{"compound": "W(110) slab with a p(2×1) array of O adatoms in threefold-coordinated hollows (½ monolayer)", "system": "surface W atom (bonded to O and 10 W, and to Zn of the adsorbate; 1.2 Å below the adsorbate-free surface's top heavy atom; one of 2 alike) beside the adsorbed product of the step ZnEt2 → ZnEt* + Et*, coverage 0.88 per nm²", "method": "RPBE ΔSCF on r2SCAN+rVV10 geometries", "remark": "its lab check passed, but had no case like this; the product may have lower forms", "W 4f7/2 core-level binding energy (CLBE, Fermi-level reference, aligned to one measured peak) [eV]": 31.36, "W 4f7/2 core-level shift with respect to the substrate line [eV]": -0.03}